Computed values

crystal & system & functional & remark & difference in gas-referenced transition-state energy between the covered and clean surfaces (covered − clean) [eV] \\
\hline
formation of CH3CHOH* and H* from CH3CH2OH* on the Rh(111) slab with EtCp preadsorbed at a surface density of 1.9 nm⁻² & 1.57 nm² cell & RPBE//rev-vdW-DF2 & it binds differently on the clean surface; the clean surface's cell may differ in width & 0.05 \\
CH3CH2OH* → CH2CH2OH* + H* on Mo(110) precovered with 2.9 (CH3)3CN/nm² & 1.75 nm² cell & RPBE//rev-vdW-DF2 & the clean surface's cell may differ in width & 1.16 \\